Within spin-polarised G₀W₀@HSE06 (with r2SCAN+U's spin-orbit coupling added), CaMn2As2 [P-3m1] (start: HSE06) is found to have a QP band gap E_g (G0W0/HSE06, with SOC) of 1.23 eV, an exchange splitting of the conduction band minimum from G0W0 on top of HSE06 including spin-orbit coupling of 0.00 eV and a separation between the CBM and the lowest empty d state in spin-orbit-corrected one-shot GW starting from HSE06 of 0.00 eV.

Within spin-polarised G₀W₀@HSE06 (with r2SCAN+U's spin-orbit coupling added), Na3Mn2SbO6 [C2/m] (start: HSE06) is found to have a QP band gap E_g (G0W0/HSE06, with SOC) of 4.22 eV, an exchange splitting of the conduction band minimum from G0W0 on top of HSE06 including spin-orbit coupling of 0.00 eV and a separation between the CBM and the lowest empty d state in spin-orbit-corrected one-shot GW starting from HSE06 of 3.60 eV.